Simulation summary

Ga<sub>8</sub>Pd<sub>2</sub>Rh (C2/m) by DFT-r2SCAN -> n(Rh 4d) per atom summed over filled states 8.4, band center ε_4d − E<sub>F</sub> of occupied Rh states -3.12 eV, n(Pd 4d) per atom summed over filled states 9.2, band center ε_4d − E<sub>F</sub> of occupied Pd states -3.80 eV, n(Ga 4s) per atom summed over filled states 1.1, band center ε_4s − E<sub>F</sub> of occupied Ga states -6.55 eV
La2AgSi (P21/m) by DFT-r2SCAN -> n(Si 3p) per atom summed over filled states 3.1, band center ε_3p − E<sub>F</sub> of occupied Si states -1.78 eV
Al<sub>2</sub>FeTi (F-43m) by DFT-r2SCAN -> n(Ti 3d) per atom summed over filled states 3.1, band center ε_3d − E<sub>F</sub> of occupied Ti states -2.02 eV, n(Fe 3d) per atom summed over filled states 7.0, band center ε_3d − E<sub>F</sub> of occupied Fe states -1.97 eV, n(Al 3p) per atom summed over filled states 2.4, band center ε_3p − E<sub>F</sub> of occupied Al states -4.02 eV
C<sub>20</sub>H<sub>14</sub>CdN<sub>16</sub>S<sub>2</sub> (P-1) by r²SCAN+rVV10 -> n(H 1s) per atom summed over filled states 0.7, band center ε_1s − E<sub>VBM</sub> of occupied H states -6.96 eV, n(S 3p) per atom summed over filled states 4.4, band center ε_3p − E<sub>VBM</sub> of occupied S states -1.41 eV